Calculated properties

r2SCAN+rVV10 gives TlPdPaS3 in Cmcm a heat of formation of -1.27 eV/atom. r2SCAN meta-GGA gives EuMg3SiN4 in I41/a a heat of formation of -1.18 eV/atom. r2SCAN meta-GGA gives Ho5Rh3 in P63/mcm a heat of formation of -0.79 eV/atom. r2SCAN meta-GGA gives TiRh6Al5 in Cmmm a heat of formation of -1.13 eV/atom. r2SCAN meta-GGA gives AcCoH6 in R-3m a heat of formation of -0.49 eV/atom. r2SCAN meta-GGA predicts that Ni15Zn4Ga in P4/mmm has a heat of formation of -0.14 eV/atom. r2SCAN meta-GGA predicts that La2AuO4 in Cmce has a heat of formation of -2.70 eV/atom. r2SCAN meta-GGA gives TiPdZn in I4mm a heat of formation of -0.50 eV/atom. r2SCAN meta-GGA predicts that BaYNi2P2 in P-3m1 has a heat of formation of -1.11 eV/atom. r2SCAN+rVV10 gives C2H3KS3 in P21/c a heat of formation of -0.29 eV/atom. r2SCAN+U gives marokite-type Mn3O4 a heat of formation of -2.02 eV/atom. Experimentally, Mn3O4 (spinel) has a formation enthalpy of -1388 kJ/mol. r2SCAN+U gives AgMnO3 in P-1 a heat of formation of -1.15 eV/atom. r2SCAN meta-GGA predicts that Y5Sn4 in Pnma has a heat of formation of -0.89 eV/atom. r2SCAN meta-GGA predicts that BaCu12Si6 in R-3m has a heat of formation of -0.10 eV/atom. r2SCAN+rVV10 predicts that UNpBr6 in C2/m has a heat of formation of -1.76 eV/atom. r2SCAN meta-GGA predicts that Nb3Mo3B4 in Amm2 has a heat of formation of -0.64 eV/atom. r2SCAN meta-GGA gives Y2Ni3RuSi4 in P-4m2 a heat of formation of -0.90 eV/atom. r2SCAN meta-GGA gives NaSc(HPO4)2 in Cc a heat of formation of -2.46 eV/atom. r2SCAN+rVV10 predicts that Cs6NiSi2S8 in P-1 has a heat of formation of -1.29 eV/atom. r2SCAN meta-GGA predicts that MgRu2Sn in P4/mmm has a heat of formation of -0.08 eV/atom. r2SCAN+U predicts that Na2Co(CO3)(SO4) in P21 has a heat of formation of -1.78 eV/atom. r2SCAN meta-GGA gives YScPdAu in Amm2 a heat of formation of -0.88 eV/atom. r2SCAN+U gives Cd(VO)2(PO4)2 in Fdd2 a heat of formation of -2.40 eV/atom. r2SCAN meta-GGA gives Sm2Fe17H3 in R-3m a heat of formation of -0.03 eV/atom.